Simulation summary

compound; system; functional; remark; isotropic hyperfine coupling constant of ¹⁷⁷Hf [MHz]; axial hyperfine constant b of hafnium-177 with A∥ = a + 2b [MHz]
monoclinic hafnium(IV) oxide; Mn substituting for Hf, charge 0, spin 3/2, about C1 symmetry, nucleus: Hf with 7 O at 2.04 to 2.22 Å, 3.1 Å from the atom with the most spin; r2SCAN on HSE06 geometries; "hardly checked against measurements for such a metal; the isotropic part lacks core polarization"; 8.46; 0.53